{"compound": "initially bare Mo(100), after adsorbing 2.5 N per nm²", "system": "reaction 1/2 N2(g) → N(surface), 0.79 nm² cell", "method": "r²SCAN+rVV10", "remark": "this method missed its lab check; r2SCAN+rVV10's magnetism here may be an artefact", "mean reaction energy between zero coverage and this coverage [eV]": -2.64, "mean energy of reaction for raising the coverage from 1.3 per nm² to this value [eV]": -2.80}
{"compound": "fluorinated bixbyite In2O3 (111) surface, 3.4 bridging fluorine atoms per nm², after replacing 1.1 O per nm² by 2 F each", "system": "reaction O(surface) + F2(g) → 2 F(surface) + 1/2 O2(g), A = 1.78 nm² per surface cell", "method": "r²SCAN+rVV10", "remark": "not checked against measurements", "mean reaction energy between zero coverage and this coverage [eV]": -4.70}
{"compound": "F-adsorbed Si(100) (θ = 8.5 F/nm², clean starting surface: p(2×2), buckled dimers)", "system": "reaction 1/2 F2(g) → F(surface), A = 1.18 nm² per surface cell", "method": "HSE06//r²SCAN+rVV10", "remark": "r2SCAN+rVV10 missed its lab check on metals; a rebuilt layer, which a real surface needn't reach", "mean reaction energy between zero coverage and this coverage [eV]": -4.63, "mean energy of reaction for raising the coverage from 6.8 per nm² to this value [eV]": -4.04}
{"compound": "bare 2×1-reconstructed diamond(100), dimers symmetric, following fluorine adsorption to 2.0 × 10¹⁴ cm⁻²", "system": "reaction F(g) → F(surface), A = 1.01 nm² per surface cell", "method": "RPBE//r²SCAN+rVV10", "remark": "r2SCAN+rVV10 missed its lab check on metals; r2SCAN+rVV10's magnetism here may be an artefact", "mean reaction energy between zero coverage and this coverage [eV]": -4.47}
{"compound": "originally bare (0001) face of alpha-Al2O3 after uptake of 5.1 HCl molecules per square nanometer", "system": "reaction HCl(g) → HCl(surface, split or whole), A = 1.37 nm² per surface cell", "method": "rev-vdW-DF2//r²SCAN+rVV10", "remark": "not checked against measurements", "mean reaction energy between zero coverage and this coverage [eV]": -1.93, "mean energy of reaction for raising the coverage from 2.9 per nm² to this value [eV]": -1.81}
{"compound": "hydroxylated wurtzite ZnO(0001), with 5.6 bridging OH per nm², after replacing 5.5 OH per nm² by Cl", "system": "reaction OH(surface) + HCl(g) → Cl(surface) + H2O(g), 1.08 nm² cell", "method": "HSE06//r²SCAN+rVV10", "remark": "not checked against measurements; the polar slab has an unscreened field", "mean reaction energy between zero coverage and this coverage [eV]": -0.95, "mean energy of reaction for raising the coverage from 3.7 per nm² to this value [eV]": -0.67}
{"compound": "1L-MoS2 after adsorption of 0.7 O/nm²", "system": "reaction 1/2 O2(g) → O(surface), A = 1.40 nm² per surface cell", "method": "RPBE//r²SCAN+rVV10", "remark": "not checked against measurements", "mean reaction energy between zero coverage and this coverage [eV]": -0.26}
{"compound": "initially bare CoSi2(111), ending in a Si-Co-Si trilayer, after adsorbing 8.2 F per nm²", "system": "reaction HF(g) → F(surface) + 1/2 H2(g), A = 1.10 nm² per surface cell", "method": "RPBE//r²SCAN+rVV10", "remark": "not checked against measurements", "mean reaction energy between zero coverage and this coverage [eV]": -1.14}
{"compound": "rearranged form of bare C54-TiSi2(001), after adsorbing 7.7 Cl per nm²", "system": "reaction HCl(g) → Cl(surface) + 1/2 H2(g), 1.57 nm² cell", "method": "r²SCAN+rVV10", "remark": "not checked against measurements; a rebuilt layer, which a real surface needn't reach", "mean reaction energy between zero coverage and this coverage [eV]": -1.49}
{"compound": "initially bare InP(110), after adsorbing 1.4 F per nm²", "system": "reaction F(g) → F(surface), 1.47 nm² cell", "method": "RPBE//r²SCAN+rVV10", "remark": "r2SCAN+rVV10 missed its lab check on metals", "mean reaction energy between zero coverage and this coverage [eV]": -3.78}
{"compound": "β-Si3N4(10-10) after 3.0 exchange reactions per nm² on the bare surface, each replacing 2 N with 3 O", "system": "reaction 2 N(surface) + 3/2 O2(g) → 3 O(surface) + N2(g), A = 1.32 nm² per surface cell", "method": "r²SCAN+rVV10", "remark": "not checked against measurements; a rebuilt layer, which a real surface needn't reach; this coverage is unstable against its neighbours, or a lower structure was missed", "mean reaction energy between zero coverage and this coverage [eV]": -11.86}
{"compound": "initially bare Ag(111), after adsorbing 1.2 I per nm²", "system": "reaction I(g) → I(surface), 0.86 nm² cell", "method": "rev-vdW-DF2//r²SCAN+rVV10", "remark": "r2SCAN+rVV10 missed its lab check", "mean reaction energy between zero coverage and this coverage [eV]": -2.60}
{"compound": "H-adsorbed Ge(100) (θ = 7.8 H/nm², clean starting surface: p(2×2), buckled dimers)", "system": "reaction 1/2 H2(g) → H(surface), A = 1.28 nm² per surface cell", "method": "rev-vdW-DF2//r²SCAN+rVV10", "remark": "r2SCAN+rVV10 missed its lab check on metals; a rebuilt layer, which a real surface needn't reach", "mean reaction energy between zero coverage and this coverage [eV]": -0.35, "mean energy of reaction for raising the coverage from 6.2 per nm² to this value [eV]": 0.03}
{"compound": "Au(100) slab, initially bare, with Br surface coverage of 11.9 atoms per square nanometre", "system": "reaction Br(g) → Br(surface), A = 1.34 nm² per surface cell", "method": "rev-vdW-DF2//r²SCAN+rVV10", "remark": "r2SCAN+rVV10 missed its lab check; a rebuilt layer, which a real surface needn't reach", "mean reaction energy between zero coverage and this coverage [eV]": -1.99}
{"compound": "Ru(0001) slab, initially bare, with O surface coverage of 23.8 atoms per square nanometre", "system": "reaction 1/2 O2(g) → O(surface), A = 0.76 nm² per surface cell", "method": "r²SCAN+rVV10", "remark": "this method missed its lab check; a rebuilt layer, which a real surface needn't reach; r2SCAN+rVV10's magnetism here may be an artefact", "mean reaction energy between zero coverage and this coverage [eV]": -1.83, "mean energy of reaction for raising the coverage from 15.9 per nm² to this value [eV]": -0.59}
{"compound": "AlN(10-10), with one OH on each top Al and one H on each top N, after replacing 1.1 OH per nm² by F", "system": "reaction OH(surface) + HF(g) → F(surface) + H2O(g), A = 0.93 nm² per surface cell", "method": "r²SCAN+rVV10", "remark": "not checked against measurements; the starting surface has a lower form", "mean reaction energy between zero coverage and this coverage [eV]": -0.44}
{"compound": "Si0.5Ge0.5(100)(2×1) with one H per dimer atom, after H-to-Br exchange of 3.3 H/nm²", "system": "reaction H(surface) + 1/2 Br2(g) → Br(surface) + 1/2 H2(g), A = 1.23 nm² per surface cell", "method": "RPBE//r²SCAN+rVV10", "remark": "r2SCAN+rVV10 missed its lab check on metals; one random arrangement of the alloy", "mean reaction energy between zero coverage and this coverage [eV]": -1.17}
{"compound": "N-adsorbed NiAl(110) (θ = 4.3 N/nm², initially adsorbate-free surface)", "system": "reaction 1/2 N2(g) → N(surface), A = 0.92 nm² per surface cell", "method": "RPBE//r²SCAN+rVV10", "remark": "r2SCAN+rVV10 missed its lab check; a rebuilt layer, which a real surface needn't reach", "mean reaction energy between zero coverage and this coverage [eV]": 0.26, "mean energy of reaction for raising the coverage from 1.1 per nm² to this value [eV]": 0.28}
{"compound": "Al(110) slab, initially bare, with S surface coverage of 1.1 atoms per square nanometre", "system": "reaction S(g) → S(surface), A = 0.90 nm² per surface cell", "method": "rev-vdW-DF2//r²SCAN+rVV10", "remark": "r2SCAN+rVV10 missed its lab check", "mean reaction energy between zero coverage and this coverage [eV]": -4.90}
{"compound": "initially bare Ir(111), after adsorbing 7.9 I per nm²", "system": "reaction I(g) → I(surface), 0.76 nm² cell", "method": "r²SCAN+rVV10", "remark": "this method missed its lab check", "mean reaction energy between zero coverage and this coverage [eV]": -2.55}
{"compound": "bare m-HfO2(001) in a rearranged geometry after 1:2 exchange of oxygen for bromine at 2.8 O sites/nm²", "system": "reaction O(surface) + Br2(g) → 2 Br(surface) + 1/2 O2(g), A = 1.05 nm² per surface cell", "method": "HSE06//r²SCAN+rVV10", "remark": "not checked against measurements; a rebuilt layer, which a real surface needn't reach", "mean reaction energy between zero coverage and this coverage [eV]": -0.03}
{"compound": "hydroxylated rutile SnO2(110), with 4.7 terminal OH and 4.7 bridging OH per nm², after replacing 9.3 OH per nm² by Cl", "system": "reaction OH(surface) + 1/2 Cl2(g) → Cl(surface) + 1/2 O2(g) + 1/2 H2(g), A = 1.29 nm² per surface cell", "method": "rev-vdW-DF2//r²SCAN+rVV10", "remark": "not checked against measurements; sensitive to the slab's thickness", "mean reaction energy between zero coverage and this coverage [eV]": 1.59}
{"compound": "initially bare TiN(100), after adsorbing 16.8 H per nm²", "system": "reaction 1/2 H2(g) → H(surface), 0.71 nm² cell", "method": "RPBE//r²SCAN+rVV10", "remark": "not checked against measurements; a rebuilt layer, which a real surface needn't reach", "mean reaction energy between zero coverage and this coverage [eV]": 0.12, "mean energy of reaction for raising the coverage from 11.2 per nm² to this value [eV]": 0.09}
{"compound": "initially bare amorphous InGaZnO4 surface at an adsorbed HBr coverage of 12.0 nm⁻²", "system": "reaction HBr(g) → HBr(surface, split or whole), A = 1.16 nm² per surface cell", "method": "rev-vdW-DF2//r²SCAN+rVV10", "remark": "not checked against measurements; a rebuilt layer, which a real surface needn't reach; one patch of a glass that a learned potential made", "mean reaction energy between zero coverage and this coverage [eV]": -1.48, "mean energy of reaction for raising the coverage from 7.7 per nm² to this value [eV]": -1.10}